Computed values

Task: estimate the HSE06 result for substitutional boron on the aluminum site adjacent to substitutional sulfur on the nitrogen site in wurtzite AlN (space group P63mc) (charge 0, spin 1/2, about Cs symmetry, nucleus: Al with 4 N at 1.88 to 1.92 Å, 2.49 Å from the atom with the most spin, mean of 2 alike) (remark: this charge is never the stable one).
Answer: quadrupole coupling eQVzz/h of ²⁷Al -1.87 MHz, field-gradient asymmetry η 0.57, net spin on the atom (in its Voronoi cell) 0.064 electrons, net s spin on the atom (in its PAW sphere) -0.001 electrons, net p spin on the atom (in its PAW sphere) 0.009 electrons and net d spin on the atom (in its PAW sphere) 0.013 electrons

Task: estimate the HSE06 result for substitutional aluminum on the silicon site adjacent to substitutional boron on the silicon site in Si2N2O (space group Cmc21) (charge -1, spin 1/2, about C1 symmetry, nucleus: Al with 1 O at 1.71 Å and 3 N at 1.80 to 1.90 Å, part of the defect, 1.9 Å from the atom with the most spin) (remark: the sign means little, as η is near 1).
Answer: quadrupole coupling eQVzz/h of ²⁷Al 5.58 MHz and field-gradient asymmetry η 0.92

Q: What does HSE06 give for substitutional hafnium on the aluminum site adjacent to substitutional hafnium on the aluminum site in alpha-Al2O3 (charge -1, spin 1/2, about Ci symmetry, nucleus: Al with 6 O at 1.83 to 1.99 Å, 3.23 Å from the atom with the most spin, mean of 2 alike)?
A: The quadrupole coupling eQVzz/h of ²⁷Al is -4.17 MHz, the field-gradient asymmetry η is 0.46, the net spin on the atom (in its Voronoi cell) is 0.007 electrons, the net s spin on the atom (in its PAW sphere) is 0.002 electrons, the net p spin on the atom (in its PAW sphere) is -0.001 electrons and the net d spin on the atom (in its PAW sphere) is 0.002 electrons.

Task: estimate the r2SCAN on HSE06 geometries result for Al on Ge's site next to Al on Ge's site in rutile GeO2 (space group P42/mnm) (charge -1, spin 1/2, about Cs symmetry, nucleus: Al with 6 O at 1.84 to 1.97 Å, part of the defect, 1.97 Å from the atom with the most spin).
Answer: quadrupole coupling eQVzz/h of ²⁷Al -4.03 MHz and net spin on the atom (in its Voronoi cell) -0.006 electrons